With r2SCAN+rVV10, we obtain for an O atom (bonded to H and C; donating an H bond to N) of intact adsorbed acetic acid on clean TiN(100) (surface coverage 0.86 nm⁻²) an O–H bond length of 1.06 angstrom, an O–C bond length of 1.31 angstrom, a H···acceptor distance of the hydrogen bond donated to N of 1.55 angstrom and a vertical distance above the highest heavy atom of the adsorbate-free surface of 2.6 angstrom.
With HSE06 ΔSCF on r2SCAN geometries, we obtain for a Zn atom (neighbours O at 1.87, 1.92, 2.08 and 2.44 Å; nearest metal Ga at 3.10 Å; 2.49 Å from the defect) at an O vacancy (charge +2; the missing O was bonded to 1 In, 2 Ga and 1 Zn; nearest metals Ga at 2.4 Å, Zn at 2.5 Å, In at 2.5 Å, Ga at 2.8 Å and Ga at 3.6 Å) in amorphous In-Ga-Zn oxide (In:Ga:Zn = 1:2:1) (remark: not checked against measurements; a learned potential made the glass; without the cell's charged background, about 0.2 eV higher per unit of positive charge) a Zn 2p binding energy relative to the average for zinc in the defect-free film of 0.76 eV.
Calculations on adsorbed atomic H on the (111) surface of Cu in Fm-3m (unreconstructed, with the A step (close-packed, with a square microfacet), on the vicinal (557) surface with terraces 12.4 Å wide, one H per 7.6 Å of step) with DFT (PBEsol) (remark: not checked against measurements) yield a step-edge binding energy Eb (most favourable terrace site to most favourable step site, positive for attraction to the step) of 0.07 eV, a step energy change Δβ per unit length (H moved from terrace to step) of -9 meV/Å, a log₁₀ of the step/terrace Boltzmann population ratio per site at 25 °C (lowest-energy site of each, dilute limit) of 1.1, a log₁₀ of the step/terrace Boltzmann population ratio per site at 200 °C (lowest-energy site of each, dilute limit) of 0.7 and a log₁₀ of the step/terrace Boltzmann population ratio per site at 400 °C (lowest-energy site of each, dilute limit) of 0.5.
With HSE06 hybrid DFT, we obtain for interstitial Nb in diamond cubic Si in Fd-3m (charge 0, spin 1/2, about C3v symmetry, nucleus: Nb with 10 Si at 2.45 to 2.81 Å, part of the defect and with the most spin) (remark: transition-metal guests' couplings missed their lab check; sensitive to the k-mesh; the orbital term is left out, and may be large) an A_dip(⁹³Nb) in the convention A∥ = A_iso + 2A_dip of 28.2 MHz.